Computed values

The (101) face of Ni2PdPtFe2 [P4/mmm, tetragonal] (film thickness 7.7 Å) was studied in HSE12s (remark: doubtful: the run may have ended in a false, metastable or unconverged electronic or spin state), where its near-Fermi-level density of states (DOS, window half-width ≈ 0.2 eV) equals 0.324 states/eV per atom, its spin polarisation near the Fermi level equals -21.53 % and its largest local spin magnetic moment μ_spin equals 3.528 Bohr magnetons.
Al3NbTi2 [P-3m1, trigonal] was studied in BEEF-vdW, where its near-Fermi-level density of states (DOS, window half-width ≈ 0.2 eV) equals 0.649 states/eV per atom.